amorphous SiO2 with 4.1 OH per nm², band of the symmetric N-C stretch of CH3 bonded to N (mixed with the Si-O stretch of OH bonded to Si; Si-N stretch of N bonded to two C and Si; the lower in wavenumber of 2 such; one mode per cell) at the reacting site after the step O-H* + SiMe2(NMe2)2 → O-SiMe(NMe2)2* + CH4, 1.5 nm² cell; r²SCAN+rVV10 (remark: such values missed their lab check in r2SCAN+rVV10; one small patch, and a learned potential made the glass; the product may have lower forms); harmonic wavenumber: 963 cm⁻¹